Calculated properties

DFT-PBEsol run on CsRbK2Au2Sb2 (Pm), -1.5% biaxial strain in the (001) plane, other dimensions held (remark: without LO-TO splitting) finished: highest phonon wavenumber at q = 0 (without LO–TO splitting) = 183 cm^-1
DFT-PBEsol run on Pb4CdS5 (R-3m) (remark: without LO-TO splitting) finished: highest phonon wavenumber at q = 0 (without LO–TO splitting) = 240 cm^-1